Simulation summary

V2Co [I4/mcm]
functional: PBEsol
atomic volume: 12.2 Å³/atom

Ba4O3 [P-43m]
functional: PBEsol
polycrystalline P-wave velocity: 3.234 km/s
transverse elastic wave velocity in the polycrystal: 1.464 km/s
Debye temperature ΘD from the average sound velocity: 157.1 K

AgZnVS4 [I-4]
functional: r2SCAN
remark: doubtful
relative permittivity εr (electronic contribution, averaged over directions): 8.858
direction-averaged n(0): 2.976

InGa3PSb3 [Pmm2]
functional: AM05
atomic volume: 27.8 Å³/atom

Be2Pb3S3Se2 [R-3m]
functional: r2SCAN
E_f: -0.45 eV atom⁻¹

GaBP2 [P3m1], uniaxial strain ε = -1% along [1-100]
functional: r2SCAN
lowest zone-centre optic mode frequency (negative when imaginary): 128.5 cm-1

Hf6NiGe2 [P-62m]
functional: PBEsol
remark: without LO-TO splitting
maximum zone-center phonon frequency (no LO-TO splitting): 224 cm-1

ScInBiO2 [I4mm], (001) biaxial strain, ε = -2.4%
functional: PBEsol
atomic volume: 17.3 Å³/atom

TaNb3AsBi3 [Pmm2], uniaxial strain ε = +2.4% along [010]
functional: MACE-MPA-0 (machine-learned potential)
lowest zone-centre optic mode frequency (negative when imaginary): 28.73 cm-1

ScInS2 [P63/mmc]
functional: SCAN
remark: doubtful: it includes the strain energy of another functional's geometry
E_f: -1.52 eV atom⁻¹

Ta2MoRh [P4/mmm]
functional: PBEsol
incompressibility: 251 GPa

Cu2ScAlSe4 [I-42m], (001) biaxial strain, ε = +1%
functional: BLYP
atomic volume: 25.0 Å³/atom

Pb5S2Se3 [I4/mmm], +3% biaxial strain in the (001) plane
functional: evGW0@r2SCAN
computed smallest valence-to-conduction band gap at the same k-point: 0.800 eV

YLiS2 [P2/m]
functional: WC
hole effective mass (harmonic mean over directions): 0.587 m₀

MgSc2Hf [P4/mmm]
functional: HSE06
computed band gap Eg: 0.00 eV

TiAlSi [P-62m]
functional: SG4
mean density of states in a window of roughly ±0.2 eV centred on EF: 0.824 states/eV per atom